Simulation summary

We ran optB88-vdW//rev-vdW-DF2 on CH₃CH₂I* → C₂H₅* + I* on Mo(110) precovered with 5.3 I/nm² (supercell area of 1.12 nm²) (remark: not checked against measurements; the layer rearranges into a higher form than its reference, and a lower one may exist) and found that its reaction energy at infinite separation of the adsorbed species is -0.85 eV.
When H₂* splitting into 2 H* on Ir(211) precovered with 2.2 MeCp per nm² (supercell area of 1.82 nm²) is calculated with optB88-vdW//rev-vdW-DF2 (remark: not checked against measurements; it may split as it lands), the reaction energy at infinite separation of the adsorbed species is -1.07 eV.
We ran r2SCAN+rVV10//rev-vdW-DF2 on surface decomposition of C₂H₅* to CH₃CH* + H* on the Al termination of NiAl(100) (remark: not checked against measurements) and found that its reaction energy at infinite separation of the adsorbed species is -0.12 eV.
When the elementary step CF₃CHO* + * → CF₃CO* + H* on Rh(100) is calculated with optB88-vdW//rev-vdW-DF2 (remark: not checked against measurements), the reaction energy at infinite separation of the adsorbed species is -0.63 eV.
We ran r2SCAN+rVV10 on the reaction Si-O + H2S → Si-SH + H-O of one molecule with one Si-O bond in amorphous phosphosilicate with a 1:8 phosphorus-to-silicon atom ratio (represented by Si₃₂P₄O₇₄) (average of 3 typical bonds) (remark: this method missed its lab check on reaction energies; the glass is a bond-switching model) and found that its reaction energy ΔE referenced to the isolated molecule and the bare glass, negative if favorable is 1.28 eV.
When CH₄* → CH₃* + H* on Si-terminated NbSi₂(101̄2) with 7.8 CH₃ nm⁻² preadsorbed (supercell area of 1.53 nm²) is calculated with r2SCAN+rVV10//rev-vdW-DF2 (remark: not checked against measurements; the surface itself rearranges; the layer rearranges into a higher form than its reference, and a lower one may exist; may include a further rebuilding of the surface), the reaction energy at infinite separation of the adsorbed species is 0.47 eV.
When the elementary step CHC* → C2* + H* at the Si/Ti-terminated (0001) surface of Ti₅Si₃ is calculated with rev-vdW-DF2 (remark: not checked against measurements; the program warned about an electronic state; an adsorbed atom has sunk below the surface), the reaction energy at infinite separation of the adsorbed species is -1.42 eV.
When the reaction O-H* + O-Mn(C5H5)* → (O)2Mn* + CpH (later ligand exchange; following O-H* + MnCp2 → O-Mn(C5H5)* + CpH; the grafted Mn is bonded to one O and one OH of the surface) on amorphous SiO₂ with 4.1 OH/nm² (1.45 nm² supercell) is calculated with rev-vdW-DF2//r2SCAN+rVV10 (remark: not checked against measurements; one patch of a glass that a learned potential made), the net reaction energy to the desorbed, separated products is 1.07 eV, the reaction energy ΔE before by-product desorption, products adsorbed is -0.05 eV and the E_des of the gaseous product is 1.12 eV.
When the reaction Ti-O + CH3OH → Ti-OCH3 + H-O of one molecule with one Ti-O bond in amorphous TiO2 (mean over 3 typical bonds) is calculated with r2SCAN on r2SCAN+rVV10 geometries (remark: the same calculation in r2SCAN+rVV10 missed its lab check on reaction energies; a learned potential made the glass; the search is unsure in glasses with a metal; at some sites the attacked bond doesn't fully break), the reaction energy ΔE referenced to the isolated molecule and the bare glass, negative if favorable is 3.11 eV.
We ran r2SCAN+rVV10 on the reaction Al-O + HCl → Al-Cl + H-O of one molecule with one Al-O bond in LaAlO₃ glass (average of 3 typical bonds) (remark: this method missed its lab check on reaction energies; a learned potential made the glass; the search is unsure in glasses with a metal; many such bonds gave no path; at some sites the attacked bond doesn't fully break; at some sites it includes a lasting rearrangement of the glass) and found that its reaction energy ΔE referenced to the isolated molecule and the bare glass, negative if favorable is 0.75 eV.
We ran RPBE//rev-vdW-DF2 on H elimination, SiH₂N(C(CH₃)(NCH₃))(CH₃)* → SiHN(C(CH₃)(NCH₃))(CH₃)* + H*, on Ni/Si-terminated NiSi(010) (b < a < c axis convention) (remark: not checked against measurements) and found that its reaction energy at infinite separation of the adsorbed species is -0.28 eV.
When the reaction Al(CH3CH(CH2)CH3)2(CH3O)* → Al(CH3CH(CH2)CH3)2* + CH3O* on Al-terminated D023-ZrAl3(110) is calculated with optB88-vdW//rev-vdW-DF2 (remark: this method puts whole depositions too far uphill), the reaction energy at infinite separation of the adsorbed species is 0.14 eV.
We ran RPBE//rev-vdW-DF2 on the reaction CH2NH* → CH2* + NH* on Al/Cu-terminated η2-CuAl(001) (axes b < c < a) (remark: not checked against measurements) and found that its reaction energy at infinite separation of the adsorbed species is 0.07 eV.
We ran r2SCAN+rVV10//rev-vdW-DF2 on the reaction Mo((CH3)3CN)2(NH2)* → Mo((CH3)3CN)(NH2)* + (CH3)3CN* on Mo/N-terminated β-Mo2N(001) (remark: this method puts whole depositions too far uphill; the program warned about an electronic state) and found that its reaction energy at infinite separation of the adsorbed species is -0.02 eV.
We ran rev-vdW-DF2 on the reaction HfF2* → HfF* + F* on Si-terminated HfSi(210) (axes b < c < a) (remark: this method puts whole depositions too far uphill) and found that its reaction energy at infinite separation of the adsorbed species is 0.95 eV.
We ran optB88-vdW//rev-vdW-DF2 on the dissociation step SiBrN(CH₃)₂(a) → N(CH₃)₂(a) + SiBr(a) on the Si-terminated C49-TiSi₂(021) slab (bulk cell with a < c < b) (remark: not checked against measurements) and found that its reaction energy at infinite separation of the adsorbed species is -0.35 eV.
When the splitting of surface-bound CH₃OH into surface-bound CH₃O and one H adatom on Ru(101̄5) with C6H5C2H5 preadsorbed at an areal density of 1.8 nm⁻² (1.69 nm² cell, PhEt: ethylbenzene) is calculated with optB88-vdW//rev-vdW-DF2 (remark: not checked against measurements), the reaction energy at infinite separation of the adsorbed species is -1.08 eV.
When the reaction Ge-Se + H2S → Ge-SH + H-Se of one molecule with one Ge-Se bond in GeSe₂ glass (one site picked for a low-lying product, d(Ge–Se) = 2.38 Å, ∠Ge–Se–Ge = 81°, attacked Ge bound to 4 Se, leaving Se to 2 Ge) is calculated with r2SCAN on r2SCAN+rVV10 geometries (remark: the same calculation in r2SCAN+rVV10 missed its lab check on reaction energies; a learned potential made the glass), the reaction energy ΔE referenced to the isolated molecule and the bare glass, negative if favorable is 0.11 eV.
When the etch step SF4(g) → F (on 2 Zn) + SF3 (on 1 O) (SF4 breaking its S-F bond) on bare (101̄0) surface of wurtzite ZnO (cell area 1.34 nm²) is calculated with RPBE//r2SCAN+rVV10 (remark: not checked against measurements), the relative energy of the product (separated reactants = 0) is -0.48 eV.
When the reaction In-O + NH3 → In-NH2 + H-O of one molecule with one In-O bond in In₂O₃ glass (one In–O bond (2.21 Å, chosen for a low saddle-point energy), In under attack 5-fold coordinated by O, leaving O 4-fold by In at 86°, 94° and 146° to the bond) is calculated with rev-vdW-DF2 on r2SCAN+rVV10 geometries (remark: the same calculation in r2SCAN+rVV10 missed its lab check on reaction energies; a learned potential made the glass; other bonds change too; the search is unsure in glasses with a metal; counted from a lower form of the glass), the reaction energy ΔE referenced to the isolated molecule and the bare glass, negative if favorable is 0.89 eV.
We ran r2SCAN+rVV10 on the ligand transfer F* + Si(CH3)3(OCH3) → OCH3* + SiF(CH3)3, which hands OCH3 to a top Li atom (originally bonded to 5 F) on LiF(100) (1.18 nm² cell) (remark: not checked against measurements; a surface atom is also pulled from its site; the product has a lower form) and found that its ΔE_rxn (separated reactants → separated products) is 2.60 eV and its desorption energy (E_des) of the gas-phase product is 1.10 eV.
When the reaction Al(CH3CH(CH2)CH3)(dmap)* → Al(dmap)* + CH3CH(CH2)CH3* on Al-terminated Ni2Al3(10-11) (dmap: 1-dimethylamino-2-propoxide) is calculated with rev-vdW-DF2 (remark: this method puts whole depositions too far uphill), the reaction energy at infinite separation of the adsorbed species is -0.03 eV.
When SiBrI₂* → SiBrI* + I* on the Sc/Si-terminated ScSi(010) surface (lattice constants c < a < b) is calculated with rev-vdW-DF2 (remark: not checked against measurements), the reaction energy at infinite separation of the adsorbed species is -1.03 eV.
We ran optB88-vdW//rev-vdW-DF2 on the elementary step SiBrI* → SiI* + Br* on the Si-terminated ZrSi₂(021) surface, axes c < a < b (remark: not checked against measurements) and found that its reaction energy at infinite separation of the adsorbed species is -0.89 eV.